Computed values

[r²SCAN] Pca2₁ ZrO₂ with 6.25% Ba on cation sites, compensated by vacancies on 3.12% of O sites, fully relaxed, single Zr₃₀Ba₂O₆₂ SQS (remark: not checked against measurements): a-axis lattice parameter = 5.331 Å, b-axis lattice constant = 5.072 Å, unit-cell dimension along the c axis = 5.160 Å
[r2SCAN+rVV10] monoclinic ZrO₂(1̄11), hydroxylated (4.5 bridging OH per nm²), reaction O-H* + HfCp(NMe2)3 → O-Hf(C5H5)(NMe2)2* + HNMe2 (HfCp(NMe2)3 = (cyclopentadienyl)tris(dimethylamido)hafnium), in-plane cell area 1.33 nm²: partial charge of the reacting O atom at the transition state from Bader analysis = -1.31 e, partial charge of the reacting H atom at the transition state from Bader analysis = 0.58 e, partial charge of the reacting Hf atom at the transition state from Bader analysis = 2.43 e, partial charge of the reacting N atom at the transition state from Bader analysis = -1.23 e
[scalar-relativistic r2SCAN] neutral Na atom interacting with a neutral Br atom in vacuum, most stable electronic state found, E = 0 for the dissociated atoms (remark: not checked against measurements): interatomic potential energy U(r) at r = 0.2 Å = 7402.5 eV, interatomic potential energy U(r) at r = 0.25 Å = 4668.8 eV, interatomic potential energy U(r) at r = 0.3 Å = 3061.6 eV, interatomic potential energy U(r) at r = 0.35 Å = 2079.9 eV, interatomic potential energy U(r) at r = 0.4 Å = 1461.7 eV, interatomic potential energy U(r) at r = 0.45 Å = 1062.0 eV
[detailed balance with unit sticking on rev-vdW-DF2] surface-bound SiHI₃ on silicon-terminated NbSi₂(101̄2) (remark: this method missed its lab check on binding energies; an adsorbate has partly split; some starts fell apart, so it may be short-lived): log10 k_des(200 °C) in s⁻¹ = -0.2, log10 k_des(300 °C) in s⁻¹ = 2.7, log10 k_des(400 °C) in s⁻¹ = 4.8